Calculated properties

tetragonal Rb₂CsTcO₄ in I-4 by r2SCAN → crystallographic density D_x 4.318 g/cc, average nearest-neighbour interatomic distance 2.206 Å, lattice parameter a 6.469 Å, c lattice constant 8.560 Å, average Cs-site bond length (4 nearest neighbors) 2.920 Å
orthorhombic AgPSnS₄ in Imma by r2SCAN → crystallographic density D_x 4.312 g/cc, average nearest-neighbour interatomic distance 2.493 Å, lattice parameter a 7.421 Å, unit-cell parameter b 7.637 Å, c lattice constant 10.48 Å, average P-site bond length (6 nearest neighbors) 2.520 Å
orthorhombic HfMoVN₃ in Imm2 by PBEsol → crystallographic density D_x 10.11 g/cc, average nearest-neighbour interatomic distance 2.094 Å, lattice parameter a 3.016 Å, unit-cell parameter b 4.297 Å, c lattice constant 9.314 Å, average Mo-site bond length (6 nearest neighbors) 2.190 Å
rhombohedral PdCu₂Sn₄ in R-3m by r2SCAN → crystallographic density D_x 8.243 g/cc, average nearest-neighbour interatomic distance 2.675 Å, lattice parameter a 4.277 Å, c lattice constant 27.02 Å, average Pd-site bond length (8 nearest neighbors) 2.736 Å
BeCu2GeSe4 in I-4 by r2SCAN → crystallographic density D_x 5.376 g/cc, average nearest-neighbour interatomic distance 2.304 Å, lattice parameter a 5.504 Å, c lattice constant 10.70 Å, average distance between Se and its 4 nearest neighbours 2.363 Å
hexagonal NiSn in P6₃/mmc by r2SCAN → crystallographic density D_x 8.665 g/cc, average nearest-neighbour interatomic distance 2.563 Å, lattice parameter a 3.945 Å, c lattice constant 5.044 Å, average Ni-site bond length (8 nearest neighbors) 2.583 Å [observed: a = 4.048, c = 5.123 Å (NiAs type, 298 K)]
monoclinic K₂AcLaSe₄ in P2/m by r2SCAN → crystallographic density D_x 4.699 g/cc, average nearest-neighbour interatomic distance 3.142 Å, lattice parameter a 7.809 Å, unit-cell parameter b 4.508 Å, c lattice constant 8.062 Å, β angle of the conventional unit cell 108.8 degrees
orthorhombic BeCd₂O₃ in Imm2 by r2SCAN → crystallographic density D_x 6.322 g/cc, average nearest-neighbour interatomic distance 1.835 Å, lattice parameter a 3.137 Å, unit-cell parameter b 9.850 Å, c lattice constant 4.791 Å, average Cd-site bond length (4 nearest neighbors) 2.186 Å
monoclinic Sr₂Cd₄AlInSi₂ in C2 by r2SCAN → crystallographic density D_x 5.719 g/cc, average nearest-neighbour interatomic distance 2.814 Å, lattice parameter a 6.356 Å, unit-cell parameter b 11.86 Å, c lattice constant 6.342 Å, β angle of the conventional unit cell 92.29 degrees
orthorhombic ordered Sn₀.₅Ge₂.₅C in Cmm2, at 6 GPa by PBEsol → crystallographic density D_x 6.232 g/cc, average nearest-neighbour interatomic distance 2.121 Å, minimum distance from Ge to its nearest neighbors 1.989 Å
cubic TiTaMnNi in F-43m, +0.5% (001) biaxial strain by r2SCAN → crystallographic density D_x 10.35 g/cc, average nearest-neighbour interatomic distance 2.613 Å, minimum distance from Ti to its nearest neighbors 2.613 Å, d_max from Ti to its first coordination shell 2.613 Å, out-of-plane strain ε_⊥ for the (001) orientation -0.576 %
trigonal MnHgS₂ in P3m1 by HSE06 → crystallographic density D_x 5.451 g/cc, average nearest-neighbour interatomic distance 2.487 Å, lattice parameter a 4.114 Å, c lattice constant 19.93 Å, average Mn-site bond length (4 nearest neighbors) 2.473 Å
orthorhombic Mo₃Mn₃Ir₃Si₂Ge in Imm2 by r2SCAN (remark: doubtful) → crystallographic density D_x 11.77 g/cc, average nearest-neighbour interatomic distance 2.585 Å, lattice parameter a 4.254 Å, unit-cell parameter b 12.76 Å, c lattice constant 6.022 Å, average distance between Si and its 8 nearest neighbours 2.594 Å
VHfTaO6 in P42nm by r2SCAN → crystallographic density D_x 8.076 g/cc, average nearest-neighbour interatomic distance 2.000 Å, lattice parameter a 4.732 Å, c lattice constant 9.299 Å, average Hf-site bond length (6 nearest neighbors) 2.080 Å
BaPb2 in Pnma by r2SCAN → crystallographic density D_x 7.868 g/cc, average nearest-neighbour interatomic distance 3.280 Å, lattice parameter a 10.07 Å, unit-cell parameter b 7.385 Å, c lattice constant 12.53 Å, average Pb-site bond length (3 nearest neighbors) 3.113 Å
NbTiN in P4/nmm by r2SCAN → crystallographic density D_x 6.590 g/cc, average nearest-neighbour interatomic distance 2.058 Å, lattice parameter a 3.130 Å, c lattice constant 7.964 Å, mean radius of the first coordination shell around the titanium site 1.998 Å